DFT results

## Ti₃Nb₃Sn₂ (R32)
DFT-r2SCAN results
density: 7.48 g/cm³
energy above competing phases: 44 meV/atom
cohesive energy: 5.24 eV/atom
states at Fermi level: 1.25 per eV per atom

## NdFeRu (Imma)
DFT-r2SCAN results
density: 9.19 g/cm³
energy above competing phases: 50 meV/atom
states at Fermi level: 0.73 per eV per atom

## La2Si3O9 (P63/m)
r²SCAN+rVV10 results
density: 4.23 g/cm³
energy above competing phases: 56 meV/atom
cohesive energy: 6.83 eV/atom

## W₄MoO₁₂ (C2/m)
DFT-r2SCAN results
density: 8.57 g/cm³
energy above competing phases: 130 meV/atom
cohesive energy: 6.29 eV/atom
states at Fermi level: 0.24 per eV per atom

## Tc₂FeB₂ (P4/mbm)
DFT-r2SCAN results
density: 8.97 g/cm³
energy above competing phases: 11 meV/atom
cohesive energy: 6.24 eV/atom
states at Fermi level: 0.57 per eV per atom

## antimony arsenide (R3m)
DFT-r2SCAN results
density: 6.11 g/cm³
energy above competing phases: -2 meV/atom
cohesive energy: 2.70 eV/atom
states at Fermi level: 0.10 per eV per atom
lab value: SbAs (allemontite, R-3m): density = 6 g/cm³

## spinel zinc gallium oxide
DFT-r2SCAN results
density: 6.18 g/cm³
energy above competing phases: -54 meV/atom
cohesive energy: 4.66 eV/atom
lab value: density = 6.08 g/cm³ (spinel, X-ray density)

## TiSe (P-6m2)
DFT-r2SCAN results
density: 6.16 g/cm³
energy above competing phases: -21 meV/atom
cohesive energy: 4.89 eV/atom
states at Fermi level: 0.17 per eV per atom

## CdI2-type hafnium(IV) sulfide
rev-vdW-DF2 results
density: 6.08 g/cm³
energy above competing phases: -68 meV/atom
lab value: density = 6.03 g/cm³ (hexagonal, theoretical density)

## CoH₆C₄O₆ (P2₁/c)
r²SCAN+rVV10 results
density: 2.37 g/cm³
energy above competing phases: 151 meV/atom
cohesive energy: 4.77 eV/atom

## K₃Cu₃As₂ (R3̄m)
r²SCAN+rVV10 results
density: 3.99 g/cm³
energy above competing phases: -6 meV/atom
cohesive energy: 3.04 eV/atom

## LiIr2O6 (P42/mnm)
DFT-r2SCAN results
density: 8.73 g/cm³
energy above competing phases: 5 meV/atom
cohesive energy: 4.69 eV/atom
states at Fermi level: 0.52 per eV per atom

## CuCrTeO6 (P42nm)
r²SCAN+U results
density: 6.07 g/cm³
energy above competing phases: 48 meV/atom
states at Fermi level: 0.22 per eV per atom

## AgCu₂SbTe₄ (I4̄)
r²SCAN+rVV10 results
density: 6.19 g/cm³
energy above competing phases: 50 meV/atom
cohesive energy: 3.05 eV/atom
states at Fermi level: 0.29 per eV per atom

## BaSeF (Cmce)
r²SCAN+rVV10 results
density: 5.17 g/cm³
energy above competing phases: 26 meV/atom
cohesive energy: 4.86 eV/atom

## NbV₂P (P4₂/n)
DFT-r2SCAN results
density: 6.69 g/cm³
energy above competing phases: 123 meV/atom
cohesive energy: 5.44 eV/atom
states at Fermi level: 0.69 per eV per atom

## Ca₃Pd₄Si₄ (Immm)
DFT-r2SCAN results
density: 5.50 g/cm³
energy above competing phases: 100 meV/atom
cohesive energy: 4.49 eV/atom
states at Fermi level: 0.47 per eV per atom

## Zr₃WN₄ (Pm3̄m)
DFT-r2SCAN results
density: 9.25 g/cm³
cohesive energy: 6.91 eV/atom
states at Fermi level: 0.43 per eV per atom

## MnGaGe (P4/nmm)
DFT-r2SCAN results
density: 6.73 g/cm³
energy above competing phases: 38 meV/atom
cohesive energy: 3.43 eV/atom
states at Fermi level: 0.43 per eV per atom

## A15 V₃As (Pm3̄n)
DFT-r2SCAN results
density: 7.26 g/cm³
energy above competing phases: -96 meV/atom
cohesive energy: 4.75 eV/atom
states at Fermi level: 0.40 per eV per atom

## CaTh₄Pd₁₅ (P4/mmm)
DFT-r2SCAN results
density: 11.73 g/cm³
energy above competing phases: 2 meV/atom
cohesive energy: 5.27 eV/atom
states at Fermi level: 0.14 per eV per atom

## rock salt gallium monophosphide (Fm3̄m)
DFT-r2SCAN results
density: 4.99 g/cm³
energy above competing phases: 496 meV/atom
cohesive energy: 3.14 eV/atom
states at Fermi level: 0.53 per eV per atom
lab value: GaP (F-43m): cohesive energy = 3.56 eV per atom (bulk 3D crystal); GaP (zinc blende, F-43m): density = 4.1 g/cm³ (direct measurement)

## PbFCl-type barium bromide fluoride
r²SCAN+rVV10 results
density: 5.25 g/cm³
energy above competing phases: -70 meV/atom
cohesive energy: 5.01 eV/atom
lab value: density = 4.96 g/cm³ (291 K)

## CsCu₂P (I4₁/amd)
r²SCAN+rVV10 results
density: 4.58 g/cm³
energy above competing phases: 83 meV/atom
cohesive energy: 3.38 eV/atom